Compound & Space group & System & Method & Remark & Vacuum work function [eV] \\
\hline
Co$_{3}$Ti$_{2}$Ge(10$\bar{1}$0) surface & P6$_{3}$/mmc & 8.3 Å film & DFT-HSE06 & - & 4.02 \\
AgIn5 & - & (110) film, about 9 Å thick, with Cd for the outermost In & vdW-DF2 & - & 3.98 \\
Al$_{6}$Ni$_{5}$Pt(010) surface & Cmmm & 6.2 Å film & DFT-r2SCAN & - & 4.79 \\
AgAuLa$_{2}$Mg$_{4}$(110) surface & Amm2 & 6.0 Å film & DFT-r2SCAN & - & 3.50 \\
LaLuO$_{2}$(11$\bar{2}$0) surface & R$\bar{3}$m & 5.1 Å film & DFT-HSE06 & - & 2.86 \\
LaPdMnGe2 & I-4m2 & (100) surface, 4.2 Å film & HISS & doubtful & 3.74 \\
Sc$_{2}$SeS(11$\bar{2}$0) surface & R3m & 5.5 Å film & DFT-r2SCAN & - & 3.25 \\
Au$_{5}$Co & - & (101) slab, about 11 Å thick ({331} on the underlying cubic axes) & DFT-HSE06 & - & 4.89 \\
HfTiMnRh & - & (110) film, about 9 Å thick, with Co for the outermost Mn & DFT-r2SCAN & doubtful: a missing or small moment may come from starting with too little spin, or none & 4.24 \\
SnNbHf(100) surface & I4/mmm & 8.0 Å film & DFT-r2SCAN & - & 4.35 \\
HfTa2N & P4/nmm & (100) surface, 9.8 Å film & DFT-HSE06 & - & 3.58 \\
ZrAgAl & - & (100) film, about 11 Å thick, with Pd for the outermost Ag & HISS & - & 3.77 \\
SnZr$_{3}$(001) surface & Cmcm & 5.1 Å film & MGGAC & - & 4.07 \\
Pt$_{3}$Mg$_{5}$(101) surface & I4/mcm & 9.4 Å film & N12 & - & 3.40 \\
MoZr$_{2}$N$_{3}$(100) surface & C2/m & 11.4 Å film & DFT-PBEsol & - & 3.73 \\
Nb$_{3}$Ti(110) surface & Fm$\bar{3}$m & 9.2 Å film & r²SCAN+SOC & - & 4.53 \\
Al$_{2}$AgCo(100) surface & I$\bar{4}$m2 & 11.0 Å film & DFT-PBEsol & - & 4.17 \\
Zn$_{3}$CoTi$_{4}$(110) surface & P4/mmm & 4.3 Å film & HSEsol & doubtful & 4.23 \\
SnAgPd$_{2}$(110) surface & Fm$\bar{3}$m & 6.8 Å film & DFT-PBEsol & - & 4.74 \\
Zr$_{3}$Hf$_{2}$C$_{2}$N$_{3}$(001) surface & I4/mmm & 11.4 Å film & HSEsol & - & 1.94 \\
IrSiTe & P21/c & (001) surface, 5.8 Å film & DFT-r2SCAN & doubtful & 4.83 \\
NiLaGe(11$\bar{2}$0) surface & P6$_{3}$/mmc & 8.2 Å film & DFT-r2SCAN & - & 3.69 \\
AgSeO3 & - & sheet & DFT-r2SCAN & - & 5.97 \\
Sn$_{4}$AuPd$_{6}$Cu(10$\bar{1}$0) surface & P$\bar{3}$m1 & 11.7 Å film & DFT-r2SCAN & - & 4.63 \\
SrZn2InGa & I4mm & (100) surface, 6.6 Å film & r²SCAN+SOC & - & 3.65 \\
Sn$_{5}$Pt$_{2}$ & - & (10$\bar{1}$1) slab, about 8 Å thick, with Pb for the outermost Sn & DFT-PBEsol & - & 3.97 \\
Ga$_{3}$MnLa$_{3}$Ge$_{2}$(10$\bar{1}$0) surface & P$\bar{6}$2m & 6.2 Å film & DFT-PBEsol & not the ground state & 2.98 \\
V2CoNi2Si4 & P3m1 & (11-20) surface, 7.5 Å film & BLYP & - & 3.74 \\
Al$_{3}$NiNb$_{2}$(10$\bar{1}$0) surface & P6$_{3}$/mmc & 13.3 Å film & SOGGA & - & 4.07 \\
Ni$_{3}$La$_{2}$Ge(11$\bar{2}$0) surface & P$\bar{6}$m2 & 8.2 Å film & r²SCAN+rVV10 & - & 3.61 \\
Ga$_{2}$Ni$_{4}$La$_{3}$(010) surface & C2/m & 6.3 Å film & DFT-r2SCAN & - & 2.88 \\
Zn$_{5}$Sc$_{4}$Sr & - & (110) slab, about 7 Å thick (on the ordered crystal's own axes), with Na for the outermost Sr & DFT-r2SCAN & - & 3.76 \\